HSE06 run on Zn2Sc6O (space group Fm-3m) finished: lowest zone-centre optic mode frequency (negative when imaginary) = -64.45 1/cm
PBEsol run on NbLaMg2O6 (space group I4/m) finished: lowest zone-centre optic mode frequency (negative when imaginary) = -289.4 1/cm, mean electronic dielectric constant ε∞ = 5.173, long-wavelength index of refraction (isotropic average) = 2.274